{"compound": "Ba₄La₂Cu₂O₉", "space_group": "#118", "method": "r2SCAN meta-GGA", "hole mass parallel to the c-axis [m_e]": 0.39}
{"compound": "Sr₂SnAsP", "space_group": "#11", "method": "r2SCAN+rVV10", "hole effective mass m_h* at 9° from [001] [m_e]": 0.56, "m*_h,b [m_e]": 1.4, "hole effective mass at 9 degrees from the direction perpendicular to the bc plane [m_e]": 2.4}
{"compound": "Ra₂MnNbO₆", "space_group": "#139", "method": "r2SCAN+U", "ab-plane hole mass [m_e]": 2.9, "hole mass parallel to the c-axis [m_e]": 0.37}
{"compound": "C12H12CoO6", "space_group": "P21/c", "method": "r2SCAN+rVV10", "m*_h,b [m_e]": 7.8, "hole effective mass m_h* at 4° from [001] [m_e]": 8.5}
{"compound": "Ba6RhN2Cl3", "space_group": "C2/m", "method": "r2SCAN+rVV10", "m_h* at 9° from [101̄] [m_e]": 1.4, "m_h* at 3° from [101] [m_e]": 4.4, "m*_h,b [m_e]": 5.9}
{"compound": "Bi₂CdTcO₆", "space_group": "#146", "method": "r2SCAN meta-GGA", "ab-plane hole mass [m_e]": 4.8, "hole mass parallel to the c-axis [m_e]": 5.8}
{"compound": "SrLaSi₄N₇", "space_group": "#186", "method": "r2SCAN meta-GGA", "ab-plane hole mass [m_e]": 4.7, "hole mass parallel to the c-axis [m_e]": 1.0}
{"compound": "gamma-SeO2", "space_group": "Pmc21", "method": "r2SCAN+rVV10", "hole mass parallel to the c-axis [m_e]": 3.7, "m*_h,b [m_e]": 4.5, "effective mass of holes in the a direction [m_e]": 5.2}
{"compound": "Ta2VF12", "space_group": "P-1", "method": "r2SCAN+U+rVV10", "m_h* at 7° from [11̄0] [m_e]": 14}
{"compound": "Li2La3CmSb2O12", "space_group": "P1", "method": "r2SCAN meta-GGA", "hole effective mass at 19° from the normal to the ac plane [m_e]": 6.9, "m_h* at 20° from [101̄] [m_e]": 28, "m_h* at 12° from [101] [m_e]": 31}
{"compound": "YCu₃Te₃", "space_group": "#148", "method": "r2SCAN meta-GGA", "ab-plane hole mass [m_e]": 0.33, "hole mass parallel to the c-axis [m_e]": 0.64}
{"compound": "C₇H₁₁NNiO₈", "space_group": "#2", "method": "r2SCAN+U+rVV10", "effective hole mass along a direction 6 degrees from the crystallographic b axis [m_e]": 16}
{"compound": "AgHfGe₂O₇", "space_group": "#5", "method": "r2SCAN meta-GGA", "hole effective mass at 6 degrees from the direction perpendicular to the bc plane [m_e]": 2.4, "hole effective mass m_h* at 6° from [001] [m_e]": 6.3, "m*_h,b [m_e]": 23}
{"compound": "La₇OsBr₁₂", "space_group": "#148", "method": "r2SCAN+rVV10", "ab-plane hole mass [m_e]": 5.4, "hole mass parallel to the c-axis [m_e]": 0.67}
{"compound": "MoP₂O₇", "space_group": "#5", "method": "r2SCAN+U", "hole effective mass m_h* at 17° from [001] [m_e]": 5.6, "hole effective mass at 17 degrees from the direction perpendicular to the bc plane [m_e]": 7.3, "m*_h,b [m_e]": 9.0}
{"compound": "ordered MgSn₀.₅Ge₀.₅N₂", "space_group": "#31", "method": "r2SCAN meta-GGA", "effective mass of holes in the a direction [m_e]": 0.70, "hole mass parallel to the c-axis [m_e]": 5.0, "m*_h,b [m_e]": 16}
{"compound": "LiLaZr2N4", "space_group": "Cmcm", "method": "r2SCAN meta-GGA", "hole mass parallel to the c-axis [m_e]": 0.48, "effective mass of holes in the a direction [m_e]": 2.3, "m*_h,b [m_e]": 5.4}
{"compound": "Sc₃VO₆", "space_group": "#148", "method": "r2SCAN+U", "ab-plane hole mass [m_e]": 9.7, "hole mass parallel to the c-axis [m_e]": 11}
{"compound": "Sr(VO)₂(PO₄)₂", "space_group": "#43", "method": "r2SCAN+U", "hole mass parallel to the c-axis [m_e]": 3.6, "m*_h,b [m_e]": 4.7, "effective mass of holes in the a direction [m_e]": 12}
{"compound": "PbS2O3", "space_group": "Pbca", "method": "r2SCAN+rVV10", "effective mass of holes in the a direction [m_e]": 4.2, "hole mass parallel to the c-axis [m_e]": 5.9, "m*_h,b [m_e]": 7.8}
{"compound": "RbBeCrS₃", "space_group": "#63", "method": "r2SCAN meta-GGA", "effective mass of holes in the a direction [m_e]": 0.51, "hole mass parallel to the c-axis [m_e]": 7.5, "m*_h,b [m_e]": 18}
{"compound": "AgBiTeSe", "space_group": "#186", "method": "r2SCAN+rVV10", "ab-plane hole mass [m_e]": 2.6, "hole mass parallel to the c-axis [m_e]": 0.98}
{"compound": "RbCaVF₆", "space_group": "#74", "method": "r2SCAN+U", "effective mass of holes in the a direction [m_e]": 3.0, "hole mass parallel to the c-axis [m_e]": 21, "m*_h,b [m_e]": 34}
{"compound": "LiPr(SO4)2", "space_group": "P21/c", "method": "r2SCAN meta-GGA", "hole effective mass m_h* at 2° from [001] [m_e]": 6.2, "m*_h,b [m_e]": 10, "hole effective mass at 2 degrees from the direction perpendicular to the bc plane [m_e]": 20}
{"compound": "Tl₃Y₂NpS₆", "space_group": "#12", "method": "r2SCAN+rVV10", "hole band mass in a direction inclined at 2° to [100] [m_e]": 4.1, "m*_h,b [m_e]": 5.9, "hole mass 2° off the ab-plane normal [m_e]": 41}
{"compound": "SiO₂", "space_group": "#19", "method": "r2SCAN meta-GGA", "m*_h,b [m_e]": 2.4, "hole mass parallel to the c-axis [m_e]": 11, "effective mass of holes in the a direction [m_e]": 25}
{"compound": "CsRb3Cr2O8", "space_group": "P-3m1", "method": "r2SCAN meta-GGA", "ab-plane hole mass [m_e]": 7.3, "hole mass parallel to the c-axis [m_e]": 9.8}
{"compound": "LiPaI4", "space_group": "C2/m", "method": "r2SCAN+rVV10", "m*_h,b [m_e]": 1.4}
{"compound": "SrTiO₃", "space_group": "#148", "method": "r2SCAN meta-GGA", "ab-plane hole mass [m_e]": 3.9, "hole mass parallel to the c-axis [m_e]": 6.0}
{"compound": "C10H9ClO2", "space_group": "P-1", "method": "r2SCAN+rVV10", "m_h* at 10° from [101] [m_e]": 1.6, "m_h* at 16° from [11̄1̄] [m_e]": 9.0, "hole effective mass at 19° from the normal to the ac plane [m_e]": 33}
{"compound": "SmDyBr₃", "space_group": "#12", "method": "r2SCAN+rVV10", "m*_h,b [m_e]": 1.4, "effective mass of holes in the a direction [m_e]": 3.1}
{"compound": "CaB2N2H10", "space_group": "C2", "method": "r2SCAN+rVV10", "hole band mass in a direction inclined at 18° to [100] [m_e]": 1.0, "hole mass 18° off the ab-plane normal [m_e]": 4.2, "m*_h,b [m_e]": 4.5}